Within r²SCAN+D3(BJ)-ATM, a (010) slab of orthorhombic silver indium telluride in #33 (4.5 Å thick film) is found to have a VBM depth below vacuum of 5.65 eV.
Within r²SCAN, triclinic Ba<sub>2</sub>Cu<sub>2</sub>SSe<sub>2</sub> in #2 (remark: doubtful) is found to have a m<sub>h</sub>* (harmonic average over directions) of 0.691 m_e.